First-principles data

We ran a collision-limit estimate on CCSD(T)//PBE0-D3(BJ) on the gas-phase reaction AlH2F → AlHF + H (remark: not checked against measurements) and found that its upper bound on log10(k∞/s⁻¹) at 200 °C is -22.4, its upper bound on log10(k∞/s⁻¹) at 300 °C is -15.5 and its upper bound on log10(k∞/s⁻¹) at 400 °C is -10.7.

We ran r²SCAN-D4//ωB97X-D3(BJ) on the gas-phase dissociative ionization e⁻ + Ga(C5Me5)Me2 → Ga(C5Me5)Me⁺ + CH3 + 2 e⁻ (remark: not checked against measurements) and found that its thermodynamic threshold (T = 0 K) is 7.74 eV.

We ran r2SCAN on an O atom (bonded to 3 Zn; to 1 In and 3 Zn without the defect; 2.88 Å from the defect) at interstitial H (charge -1; as a hydroxyl; nearest metals In at 2.3 Å, Zn at 2.4 Å, Zn at 2.5 Å, Zn at 2.5 Å and Zn at 2.6 Å) in amorphous In-Zn oxide (In:Zn = 1:5) (remark: not checked against measurements; a learned potential made the glass; metals trap two of the electrons, and in HSE06 such forms are almost never as stable as charge +1; without the cell's charged background, about 0.2 eV higher per unit of positive charge; with the core hole its sign may differ) and found that its initial-state ΔBE(O 1s) vs. the O mean in the defect-free film is -0.02 eV and its initial-state contribution to the O 1s binding energy shift, referenced to the same atom with no defect present is -0.47 eV.

We ran ωB97M-V/SMD//B3LYP-D4 on the aqueous cleavage of the Si-H bond of Si(OSiH3)3-H (a cluster model of silicon's native oxide) by F⁻ (3 further explicit waters, etchant at 1 mol/L, associative path) (remark: this method missed its lab check) and found that its Gibbs free energy of activation ΔG‡ at 25 °C for the greatest climb from the reactants or any previously reached minimum is 78.9 kJ/mol, its log₁₀(k_TST/s⁻¹) per bond (25 °C, [etchant] = 1 M) is -1.0 and its log k_2 (Eyring, per bond, k_2 in M⁻¹ s⁻¹, 25 °C, infinite dilution) is -1.0.

We ran HSE06 on r²SCAN geometries on a Ga atom (bonded to 5 O; 3.97 Å from the defect) at an O vacancy holding one H (charge +1; as H on metal; the missing O was bonded to 1 In and 3 Zn; nearest metals Zn at 1.8 Å, In at 2.1 Å, Zn at 2.4 Å, Zn at 2.4 Å and In at 3.6 Å) in amorphous oxide with a metal composition of In:Ga:Zn = 5:1:6 (remark: such values missed their lab check; a learned potential made the glass) and found that its gallium-71 quadrupolar coupling C_Q is -24.2 MHz.

When Ca2Pd3Ge (R-3m) is calculated with r2SCAN, the lattice parameter a (hexagonal setting) is 5.615 Å and the c-axis length of the hexagonal unit cell is 12.312 Å.

When wurtzite-type ZnS with calcium substituted on 16.7% of the cation sites (unstressed, disorder represented by a single Zn40Ca8S48 quasirandom cell) is calculated with HSE06 (remark: not checked against measurements; functionals disagree widely), the piezoelectric coupling coefficient k_t^2 is 4.8 %.

When Cl at the Σ9 (111)/(-1-15)[1-10] asymmetric tilt grain boundary in fcc Cu (boundary loaded with 1.0 solute atoms per nm²) is calculated with r2SCAN (remark: this method missed its lab check; a lower structure may exist), the segregation energy at the most stable site, relative to the most stable site in bulk Cu (negative = bound) is -0.75 eV.

We ran transition-state theory on r²SCAN-D4//PBE0-D3(BJ) on the gas-phase reaction ZrCp(NMe2)3 + NH3 → ZrCp(NH2)(NMe2)2 + HNMe2 (remark: not checked against measurements; the barrier from the reactants' complex may be much higher) and found that its log10(k′/s⁻¹), with k′ the pseudo-first-order rate constant at 100 Pa co-reactant and 200 °C is -0.9, its log10(k′/s⁻¹), with k′ the pseudo-first-order rate constant at 100 Pa co-reactant and 300 °C is -0.4 and its log10(k′/s⁻¹), with k′ the pseudo-first-order rate constant at 100 Pa co-reactant and 400 °C is 0.0.

We ran DD-RSH-CAM on Bi incorporated on the Mo sublattice in molybdenite (MoS2) (P6_3/mmc) (remark: this method missed its lab check) and found that its most positive stable charge state is 0.00 e.

When the gas-phase reaction Hf(nPr)(OMe)3 → Hf(OMe)3 + nPr is calculated with a collision-limit estimate on CCSD(T)//PBE0-D3(BJ) (remark: not checked against measurements), the upper bound on log10(k∞/s⁻¹) at 200 °C is -11.9, the upper bound on log10(k∞/s⁻¹) at 300 °C is -6.0 and the upper bound on log10(k∞/s⁻¹) at 400 °C is -1.9.

When CaAu4Cd2 (I4/mmm) (r2SCAN structure) is calculated with r²SCAN with spin–orbit coupling, the average Fermi velocity is 9.61 ×10⁵ m/s.

When the gas-phase dissociation InH2(NHMe) → InH(NHMe) + H is calculated with r²SCAN-D4//ωB97X-D3(BJ) (remark: not checked against measurements), the bond dissociation energy (BDE) at 0 K is 2.94 eV.

We ran r²SCAN+rVV10//rev-vdW-DF2 on HCOO(a) → HCO(a) + O(a) on the Rh(111) facet (remark: the same calculation in rev-vdW-DF2 missed its lab check; the slab's lower magnetic state isn't used) and found that its activation barrier relative to the adsorbed reactant is 1.17 eV.

When electron-impact dissociative attachment of CH2FCH2 gas forming CH2FCH and H⁻ (parent molecule: 2-fluoroethyl radical) is calculated with CCSD(T)//ωB97X-D3(BJ) (remark: not checked against measurements; a ground state's spin is unsure), the thermodynamic threshold (T = 0 K) is 3.91 eV.

We ran r²SCAN + T-matrix and Boltzmann transport on a Si interstitial in cubic BAs (q = +2, defect density 1×10²⁰ cm⁻³, RTA at 300 K, without phonon-carrier scattering) (remark: this method missed its lab check on dopants that give free carriers) and found that its frequency below which phonons contribute 50% of κ_L is 2.1 THz and its phonon mean free path at 50% cumulative thermal conductivity is 860 nm.

When the reaction HfCp2Me2 → Hf(C5H5)2Me* + Me* (opening one of the surface's Si-Si bonds; HfCp2Me2 = bis(cyclopentadienyl)dimethylhafnium) on H-terminated Si(100)-(2×1), one H per surface dimer atom (in-plane cell area 1.18 nm², pressure of the gas 10 Pa) is calculated with transition-state theory on optB88-vdW//r²SCAN+rVV10 (remark: r2SCAN+rVV10 missed its lab check on sticking probabilities; a lower path may exist; with estimated vibrations), the log10 of the net turnover frequency in s⁻¹ at 150 °C, neglecting competing reactions is -20.0, the log10 of the net turnover frequency in s⁻¹ at 250 °C, neglecting competing reactions is -16.7, the log10 of the net turnover frequency in s⁻¹ at 350 °C, neglecting competing reactions is -14.3 and the log10 of the net turnover frequency in s⁻¹ at 450 °C, neglecting competing reactions is -12.7.

We ran RPBE on CH2 adsorbed on clean cubic TaN(100) (distorted) (0.65 intact molecules per nm²) (remark: the same calculation in r2SCAN+rVV10 missed its lab check; the thin slab distorts; the surface is metastable, as it has a lower form) and found that its E_ads (negative for stable adsorption) is -3.76 eV.

We ran rev-vdW-DF2 on Co(CH2CHCH2)(CO)2(ads) → Co(CH2CHCH2)(CO)(ads) + CO(ads) on mixed-terminated (Co/Si) CoSi(100) (remark: the barrier may be too low, as DFT didn't follow the whole path) and found that its r(Co···C) of the scissile bond in the transition structure is 2.35 Å, its TS imaginary mode frequency with a frozen slab (absolute value) is 103 cm-1, its net adsorbate charge at the transition state from Bader analysis is -0.60 e and its ZPE correction to E_a,fwd is 0.01 eV.

When dissociative electron capture by gaseous La(NH2)3 to form the La(NH2)2⁻ anion and neutral NH2 is calculated with CCSD(T)//ωB97X-D3(BJ) (remark: not checked against measurements), the thermodynamic threshold (T = 0 K) is 3.19 eV.

When O incorporated on the N sublattice complexed with an Al-site vacancy in w-AlN (charge 0, spin 1, about Cs symmetry, nucleus: Al with 4 N at 1.82 to 1.92 Å, 3.14 Å from the atom with the most spin, mean of 2 alike) is calculated with PBEsol on HSE06 geometries, the e²qQ/h of ²⁷Al is -5.95 MHz and the N↑ − N↓ in the atom's Voronoi cell is 0.001 electrons.

When mode I cleavage on (001) in WSi2 (I4/mmm) (C11b crystal, decohesion between two silicon planes initially 1.32 Å apart) is calculated with r²SCAN+rVV10 on r²SCAN geometries (remark: not checked against measurements), the ideal work of separation to form two surfaces relaxed with (1×1) periodicity is 5.93 J m⁻², the unrelaxed cleavage energy (total for both faces) is 6.01 J m⁻² and the rigid-block cohesive strength estimated at the separation of maximum traction in r2SCAN is 38.8 GPa.

We ran TASK on NiAs-type CuSn (P6_3/mmc) (remark: not checked against measurements) and found that its total Fermi surface area, summed over both spins is 33.1 Å⁻², its average Fermi velocity is 13.6 ×10⁵ m/s and its DOS at E_F is 0.289 states/(eV atom).

When a Si dangling bond (backed by three O) near the interface of nitrided SiO2 on Si(001) (5.8 Å into the amorphous SiO2 from interface 1, total charge 0, reaction: Si-H → bare Si + H on a nearby anion) is calculated with r2SCAN (remark: one path at one site in one model; the same calculation in HSE06 missed its lab check), the activation barrier in the forward direction is 3.63 eV, the reverse reaction barrier is 1.03 eV and the reaction energy is 2.60 eV.

We ran scalar-relativistic LDA on a pair of neutral Na and Ta atoms in vacuum (pair energy minus the sum of the isolated-atom energies, lowest state found) (remark: not checked against measurements; lacks spin-orbit coupling, which matters here) and found that its interaction potential at an internuclear distance of 1.5 Å is 11.02 eV, its interaction potential at an internuclear distance of 1.6 Å is 7.358 eV, its interaction potential at an internuclear distance of 1.8 Å is 3.344 eV, its interaction potential at an internuclear distance of 2 Å is 1.362 eV, its interaction potential at an internuclear distance of 2.2 Å is 0.070 eV and its interaction potential at an internuclear distance of 2.4 Å is -0.670 eV.

We ran LAK on r²SCAN geometries on an O atom (bonded to 2 Ga and 1 Zn; 3.45 Å from the defect) at interstitial H (charge -1; as H on metal; nearest metals Zn at 1.6 Å, Ga at 1.9 Å, Zn at 2.7 Å, Zn at 3.0 Å and Zn at 3.6 Å) in InGaZnO4 in the amorphous phase (remark: such values missed their lab check; a learned potential made the glass; usually not the lowest form at this charge) and found that its nuclear quadrupole coupling constant C_Q of ¹⁷O is 3.45 MHz.

We ran r²SCAN-D4//ωB97X-D3(BJ) on the gas-phase silylation Ir(acac)(cod) + Si2H6 → Ir(SiH3)(cod) + SiH3OC(CH3)(CHC(CH3)(O)) (acac: acetylacetonate, cod: 1,5-cyclooctadiene) (remark: not checked against measurements) and found that its H(products) − H(reactants) at 298 K is 130.1 kJ/mol.

We ran r2SCAN on Ga_Zn at the (11-20) prismatic stacking fault in ZnO (P6_3mc) (1/2[1-101] translation, in the +1 charge state) (remark: not checked against measurements) and found that its segregation energy at the site closest to the fault plane (negative = bound) is 0.059 eV and its segregation energy at the lowest-energy site near the fault (negative = bound) is -0.081 eV.

We ran r²SCAN+rVV10//rev-vdW-DF2 on the reaction Ir(acac)(CO)* → Ir(CO)* + acac* on Si-terminated IrSi(011) (axes b < a < c) (acac: acetylacetonate) (remark: this method puts whole depositions too far uphill) and found that its reaction energy for separately adsorbed reactants and products is 0.29 eV.

We ran r²SCAN+rVV10 on the reaction O-AlEt2* + NH2 → O-AlEt(CH2CH2)* + NH3 (hydrogen abstraction by a radical; following O-H* + AlEt3 → O-AlEt2* + C2H6; the grafted Al is bonded to one O and one OH of the surface) on α-cristobalite SiO2(101) at a hydroxyl coverage of 4.9 nm⁻² (one OH per silanol Si) (1.63 nm² supercell) (remark: not checked against measurements; depends by tenths of an eV on whether the radical is hydrogen-bonded; depends on whether the radical takes a hydrogen bond) and found that its E(TS) − E(adsorbed reactants) is 0.22 eV, its transition-state energy relative to the separated reactants is -0.37 eV, its reverse barrier from the adsorbed products is 0.94 eV and its overall barrier for reaction and desorption, taken as the largest uphill energy difference from any earlier to any later state is 0.75 eV.

We ran HSE06 on C incorporated on the Si sublattice complexed with an O interstitial in β-Si3N4 (P6_3/m) (charge -1, spin 1/2, about C1 symmetry, nucleus: N with 3 Si at 1.74 Å, 2.77 Å from the atom with the most spin) (remark: this charge is never the stable one) and found that its principal component of A(¹⁴N) with the smallest absolute value is 1.37 MHz, its ¹⁴N HFC principal value A_ii (second largest in magnitude) is 1.37 MHz, its principal ¹⁴N hyperfine coupling constant of largest magnitude is 10.6 MHz and its core contribution to A_iso(¹⁴N) is -2.88 MHz.

When an O atom (bonded to 1 In, 1 Ga and 1 Zn at 1.86 to 2.15 Å) in amorphous oxide with a metal composition of In:Ga:Zn = 1:2:1 (undefected host, quenched structure no. 1) is calculated with LAK on r²SCAN geometries (remark: such values missed their lab check; a learned potential made the glass), the nuclear quadrupole coupling constant C_Q of ¹⁷O is 5.43 MHz.